DFT results

Within transition-state theory on rev-vdW-DF2//r2SCAN+rVV10, the reaction Si(OH)(OtBu)3 → C12H27O4Si* + H* (by O-H scission; Si(OH)(OtBu)3 = tris(tert-butoxy)(hydroxy)silane) at a full inhibitor layer of butanethiol (bound by BuSH → C4H9S* + ½ H2; 6.1 per nm²) on bare (111) face of copper (1.48 nm² cell, gas at 10 Pa) (remark: not checked against measurements; a structure isn't fully relaxed; a surface atom is drawn up, over an unknown barrier; an inhibitor lifts off the surface, over an unknown barrier; from a constrained structure, not a true saddle; includes a rearrangement of the surface; the final products' energy is unknown; with estimated vibrations) is found to have a log10(net TOF / s⁻¹) at 150 °C, without competing reactions of -45.5, a log10(net TOF / s⁻¹) at 250 °C, without competing reactions of -37.1 and a log10(net TOF / s⁻¹) at 350 °C, without competing reactions of -31.4.